Simulation summary

At the LAK level, Al4In4Sb7As in Fmm2, #42 (remark: doubtful: it includes the strain energy of another functional's geometry) shows an energy of mixing ΔE_mix (reference states: In8Sb7As and Al8Sb7As, both in space group Fmm2) of 15.30 meV atom⁻¹.